Computed values

| Formula | Space group | Functional | Remark | E_mix (ref. Lu8Te and Sc8Te, both P-62m) [meV atom⁻¹] |
|---|---|---|---|---|
| Lu3Sc5Te | P-62m | LAK | doubtful: it includes the strain energy of another functional's geometry | 3.371 |